Q: What does PBEsol give for randomly located zirconium vacancy defects (V_Zr) in Zr₂Si (I4/mcm) (6.2 per 100 lattice sites, i.e. 9% of the Zr sublattice, ferromagnetic initialization) (remark: from only one cell; not fully relaxed; relaxed without spin)?
A: The N(E_F) is 0.80 states/(eV atom).

Q: What does PBEsol give for amorphous-phase Mo₃₀Si₄₅C₂₅ (melt-quench model) (remark: some light atoms bonded to each other; a learned potential made the glass)?
A: The electronic density of states at the Fermi energy is 0.39 states/(eV atom).

Task: estimate the PBEsol result for amorphous-phase Ru₇₂W₁₈C₁₀ (melt-quench model) (remark: one sample is partly crystalline; a learned potential made the glass).
Answer: electronic density of states at the Fermi energy 0.84 states/(eV atom)

Task: estimate the RPBE on rescaled r²SCAN geometries result for an unsupported Ø 1.16 nm nanowire with [21̄1̄0] axial orientation, made of Ti (P6₃/mmc) (18-atom repeat unit) (remark: partly reconstructed from the ideal cut; a lower magnetic state may have been missed).
Answer: N(E_F) 1.45 states/(eV atom)

Task: estimate the LDA on PBEsol geometries result for randomly placed Rh atoms on Al sites in Al (Fm-3m) (2.9 per 100 lattice sites).
Answer: N(E_F) 0.39 states/(eV atom)

Task: estimate the PBEsol on rescaled r²SCAN geometries result for a freestanding 1.09 nm (111) film of Al₂Sc (Fd3̄m) (9-atomic-layer slab, Al-terminated on both sides, unrelaxed spacing of 1.64 Å to the subsurface Sc layer).
Answer: N(E_F) 0.602 states/(eV atom)

Q: What does r2SCAN give for a free-standing 3.02 nm thick (0001) film of MoP (P-6m2) (19 atomic layers, both faces Mo-terminated, with 5.5 F atoms/nm² adsorbed in an ordered layer on the top face)?
A: The N(E_F) per atom of the conductor is 0.533 states/(eV atom).

Task: estimate the PBEsol result for amorphous-phase Ir₆₀Ta₁₅N₂₅ (melt-quench model) (remark: its elements have begun to separate, so it may depend on the cell's size; a learned potential made the glass).
Answer: electronic density of states at the Fermi energy 0.67 states/(eV atom)

Task: estimate the r²SCAN on PBEsol geometries result for randomly placed F atoms on Ir sites in IrAl (Pm-3m) (6.1 per 100 lattice sites, or 12% of the Ir sites) (remark: many defects may have changed form on relaxing; not fully relaxed).
Answer: N(E_F) 0.16 states/(eV atom)

Q: What does LDA on PBEsol geometries give for randomly placed Nb atoms on Ta sites in Ta (Im-3m) (25.0 per 100 lattice sites)?
A: The N(E_F) is 1.3 states/(eV atom).

Task: estimate the r²SCAN on PBEsol geometries result for a random distribution of W on the Rh sublattice of Rh (Fm3̄m) (5.8 defects per 100 lattice sites).
Answer: N(E_F) 1.1 states/(eV atom)

Task: estimate the PBEsol on rescaled r²SCAN geometries result for a free-standing 0.64 nm thick (100) film of W2N (I41/amd) (3 atomic layers).
Answer: N(E_F) 0.612 states/(eV atom)